Computed values

Compound & System & Theory & Remark & Interatomic potential at 0.2 Å [eV] & Interatomic potential at 0.25 Å [eV] & Interatomic potential at 0.3 Å [eV] & Interatomic potential at 0.35 Å [eV] & Interatomic potential at 0.4 Å [eV] & Interatomic potential at 0.45 Å [eV] \\
\hline
homonuclear pair of neutral scandium atoms in isolation & lowest state found, E(AB) − E(A) − E(B) & scalar-relativistic LDA & not checked against measurements & 8464.2 & 5359.6 & 3519.1 & 2397.3 & 1676.5 & 1207.1 \\